Computed values

[r2SCAN+rVV10] trigonal ordered MoS₀.₂₅Se₀.₂₅Te₁.₅ (P3m1), -1.6% biaxial strain in the (0001) plane: total energy per atom referenced to zero strain = 7.126 meV atom⁻¹, half-trace of the in-plane stress tensor (compression negative) = -2.939 GPa
[MACE-MPA-0 (machine-learned potential)] hexagonal VWN₂ (P6₃/mmc), +3.6% uniaxial strain along [11-20], other dimensions held: total energy per atom referenced to zero strain = 20.56 meV atom⁻¹, uniaxial stress (tension positive) = 18.11 GPa
[SevenNet-0 (machine-learned potential)] HfRhGe (P-62m), +1% biaxial strain in the (0001) plane: total energy per atom referenced to zero strain = 1.479 meV atom⁻¹, half-trace of the in-plane stress tensor (compression negative) = 1.381 GPa
[PET-MAD-S 1.6 (machine-learned potential)] PtNiSi2 (Pmn21), -3% biaxial strain in the (001) plane, other dimensions held: total energy per atom referenced to zero strain = 31.57 meV atom⁻¹, half-trace of the in-plane stress tensor (compression negative) = -13.45 GPa
[PET-MAD-S 1.6+D3(BJ) (machine-learned potential)] trigonal ordered W₀.₂₅Mo₀.₇₅S₀.₇₅Se₁.₂₅ (P3m1), -1.5% biaxial strain in the (0001) plane: total energy per atom referenced to zero strain = 6.441 meV atom⁻¹, half-trace of the in-plane stress tensor (compression negative) = -3.682 GPa
[PBEsol+D3] trigonal GaIn₅Se₅S (P3m1), +3% uniaxial strain along [1-100]: total energy per atom referenced to zero strain = 4.207 meV atom⁻¹, uniaxial stress (tension positive) = 1.790 GPa
[PBEsol] cubic NiRb₂F₆ (Fm-3m), +3% biaxial strain in the (001) plane: total energy per atom referenced to zero strain = 2.028 meV atom⁻¹, half-trace of the in-plane stress tensor (compression negative) = 0.943 GPa
[revPBE] zincblende GaN, +1% uniaxial strain along [111]: total energy per atom referenced to zero strain = 1.176 meV atom⁻¹, uniaxial stress (tension positive) = 3.212 GPa
[LDA] hexagonal PtNa₂ (P6₃/mmc), +1.5% biaxial strain in the (10-10) plane, other dimensions held: total energy per atom referenced to zero strain = 2.267 meV atom⁻¹, half-trace of the in-plane stress tensor (compression negative) = 1.214 GPa
[PBE] zincblende InP, +3.6% shear strain between [110] and [001]: total energy per atom referenced to zero strain = 4.451 meV atom⁻¹, σ_shear = 1.500 GPa
[r2SCAN] cubic WO₃, -2.4% uniaxial strain along [111]: total energy per atom referenced to zero strain = 5.109 meV atom⁻¹, uniaxial stress (tension positive) = -4.708 GPa
[Stillinger-Weber (force field)] rhombohedral ordered Cd₀.₅Zn₀.₅Se (R3m), +4.5% biaxial strain in the (0001) plane: total energy per atom referenced to zero strain = 38.66 meV atom⁻¹, half-trace of the in-plane stress tensor (compression negative) = 5.239 GPa
[PET-OMat-S (machine-learned potential)] monoclinic ordered Zr₀.₂₅Ti₀.₇₅Si₀.₇₅Ge₀.₂₅ (Pm), -1.5% biaxial strain in the (001) plane: total energy per atom referenced to zero strain = 5.679 meV atom⁻¹, half-trace of the in-plane stress tensor (compression negative) = -3.834 GPa
[MACE-MPA-0 (machine-learned potential)] rhombohedral GaInO₃ (R3c), +2% biaxial strain in the (10-10) plane: total energy per atom referenced to zero strain = 7.060 meV atom⁻¹, half-trace of the in-plane stress tensor (compression negative) = 4.825 GPa
[SevenNet-0 (machine-learned potential)] GeBiInTe₄, atomically thin sheet, -1.2% uniaxial strain along a shortest lattice vector (remark: doubtful: the cells may differ in a second way, such as a distortion that only some of them made, so their differences needn't come from the stated change): total energy per atom referenced to zero strain = -1.611 meV atom⁻¹, 2D uniaxial stress σ (positive in tension) = 0.123 N/m
[PBE+D3(BJ)] trigonal ordered In₀.₇₅Ga₀.₂₅Te₀.₅Se₀.₅ (P3m1), +1.6% uniaxial strain along [11-20], other dimensions held: total energy per atom referenced to zero strain = 1.412 meV atom⁻¹, uniaxial stress (tension positive) = 0.914 GPa